* ruthenium (P6$_{3}$/mmc), under equibiaxial tensile strain in the (10$\bar{1}$0) plane, relaxed along the normal: RPBE true stress averaged over the two in-plane directions at ε$_{biax}$ = 0.8% 4.84 GPa, true stress averaged over the two in-plane directions at ε$_{biax}$ = 2% 11.4 GPa, true stress averaged over the two in-plane directions at ε$_{biax}$ = 4% 20.6 GPa
* amorphous SiO2 with 4.1 OH per nm², Mo(CO)6 adsorbed on a full inhibitor layer of butanoic acid (bound by nPrCOOH + OH* → C4H7O2* + H2O; 3.4 per nm²), less one molecule per cell,, 1.45 nm² cell: transition-state theory on optB88-vdW//r2SCAN+rVV10 (remark: not checked against measurements; one patch of a glass that a learned potential made; the slab has a lower form; with estimated vibrations) E$_{a}$(molecular desorption, 250 °C) in the Arrhenius rate law 0.78 eV, log10(k$_{des}$/s⁻¹) for molecular desorption at 150 °C 7.2, log10(k$_{des}$/s⁻¹) for molecular desorption at 250 °C 8.9, log10(k$_{des}$/s⁻¹) for molecular desorption at 350 °C 10.1
* aqueous species Hf(OH)$_{3}$(H$_{2}$O)$_{4}$⁺, pentagonal bipyramidal, S = 0: ωB97M-V/SMD//B3LYP-D4 with 12 explicit outer waters ⟨Σq_IAO⟩ of the outer waters 0.32 e
* a-InGaZnO (In:Ga:Zn = 2:1:3), O atom (bonded to 1 In, 1 Ga and 1 Zn; 2.83 Å from the defect) at interstitial H (charge +1; as a hydroxyl; nearest metals Ga at 2.4 Å, In at 2.6 Å, In at 2.7 Å, In at 2.8 Å and In at 3.1 Å): r2SCAN (remark: such values missed their lab check; a learned potential made the glass) ¹⁷O C_Q 3.02 MHz, asymmetry parameter η of the electric field gradient tensor 0.34
* gas-phase reaction ZnHF → ZnF + H: a collision-limit estimate on CCSD(T)//PBE0-D3(BJ) (remark: not checked against measurements) log10(k∞,max/s⁻¹) at 200 °C -21.8, log10(k∞,max/s⁻¹) at 300 °C -15.1, log10(k∞,max/s⁻¹) at 400 °C -10.4
* cyclo[CH2CH2CH2CH2CH2CH2] adsorbed on Si-terminated hexagonal MoSi2(10-11): rev-vdW-DF2 (remark: this method missed its lab check) adsorption energy ΔE$_{ads}$ (exothermic negative) -0.48 eV, E$_{form}$ using CH$_{4}$ gas and H$_{2}$ gas as references 3.34 eV
* amorphous TiSi2O6, reaction Ti-O + H2O → Ti-OH + H-O of one molecule with one Ti-O bond, at one 2.18 Å bond picked for a low transition state and for a low product, with the attacked Ti bonded to 6 O, and the leaving O to 3 Ti at angles of 92° and 98° to the bond: transition-state theory on r2SCAN+rVV10 (remark: not checked against measurements; a learned potential made the glass; other bonds change too; no tunnelling or back reaction) log₁₀ A (pre-exponential factor A in s⁻¹, with zero-point correction, 25 °C) 14.8, log₁₀ A (pre-exponential factor A in s⁻¹, with zero-point correction, 400 °C) 13.8, log₁₀ A (pre-exponential factor A in s⁻¹, with zero-point correction, 900 °C) 13.5
* sinoite (disilicon dinitride oxide), iron atom occupying a silicon lattice site, ground-state structure at each charge state q: DD-r2SCAN (remark: not checked against measurements) trace of the relaxation volume tensor for q = -1, E$_{F}$ at the VBM 11.5 Å³, relaxation volume in charge state -1 with the Fermi level at the conduction band minimum 1.4 Å³